Simulation summary

| Formula | Symmetry | Theory | Formation energy [eV per atom] |
|---|---|---|---|
| tetragonal Ni4Ru2Rh | I4/mmm | r2SCAN | 0.13 |